| compound | space group | functional | absorptive part ε_2 of the interband dielectric function averaged from 800 to 2500 nm |
|---|---|---|---|
| CaLaPtGe2 | C2/m | r²SCAN | 21 |
| Ce2Ru2Sn | Cmmm | r²SCAN | 36 |
| Sr₂Cu₅Au₁₂ | R3̄m | r²SCAN | 34 |
| CaScHfIr2 | I-4m2 | r²SCAN | 21 |
| CuRhO3 | Cmmm | r2SCAN+U | 12 |
| Ti₅TaFe₄ | P4/mmm | r²SCAN | 31 |
| YMnNiSi2 | I-4m2 | r²SCAN | 20 |
| Pd₅Cu₄Au | P4/mmm | r²SCAN | 26 |
| TiPt₆Zn | P4/mmm | r²SCAN | 38 |
| Sc₂RhAl₈ | P4/mmm | r²SCAN | 27 |
| Sc₃Co₂Pt | P4/mmm | r²SCAN | 18 |
| CuSnAs₂ | I4̄2d | r²SCAN | 13 |
| Ba₃Sb₂F | Cmcm | r2SCAN+rVV10 | 3.8 |
| MnRhZn6 | P-6m2 | r²SCAN | 36 |
| SrLa₂Pt₉ | R3̄m | r²SCAN | 41 |
| Sc₄Bi₃Se | Cmmm | r2SCAN+rVV10 | 11 |
| RhCu₅Au₆ | Immm | r²SCAN | 38 |
| YZr5Al3 | P63/mcm | r²SCAN | 24 |
| W₂Ru₅AlB₂ | P4/mbm | r²SCAN | 24 |
| Sc₃HfRh₂ | Pmc2₁ | r²SCAN | 33 |
| LaNiCu₂ | P1̄ | r²SCAN | 36 |
| Ti4MnCo5 | P4/mmm | r²SCAN | 21 |
| MgAu₃Zn₂ | Cmmm | r²SCAN | 32 |
| Pt₈Cu₂In | C2/m | r²SCAN | 67 |
| LaZrCo | P4/nmm | r²SCAN | 25 |
| Y₂Pd₂Si₃ | Cmcm | r²SCAN | 24 |
| YSc₂Te₄ | C2/m | r2SCAN+rVV10 | 6.1 |
| Y8BTe4Se3 | R-3m | r2SCAN+rVV10 | 16 |
| Nb₃CP | Cmcm | r²SCAN | 45 |
| Hf₈Co₂Pt | C2/m | r²SCAN | 40 |
| MgZn2Sb2 | P-3m1 | r²SCAN | 2.8 |
| La3Rh4P4 | Immm | r²SCAN | 22 |